{"compound": "Mo₂Nb", "space_group": "Fmmm, orthorhombic", "method": "r²SCAN", "remark": "+3.76 eV and +2.97 eV on other faces", "adsorption energy of C less that of O by r2SCAN [eV]": 3.45}
{"compound": "Nb₅Ni₄P₄", "space_group": "I4/m, tetragonal", "method": "r²SCAN", "remark": "+4.08 eV and +3.10 eV on other faces", "adsorption energy of C less that of O by r2SCAN [eV]": 4.03}